Q: What does PBEsol give for Na2GeBr2Cl2 (space group Cmmm) (+3% uniaxial strain along [010], other dimensions held) (remark: without LO-TO splitting)?
A: The ω_max(Γ) is 207 cm⁻¹.

Task: estimate the LDA result for CmPt2 (space group Fd-3m).
Answer: magnetic moment 2.3 Bohr magnetons per atom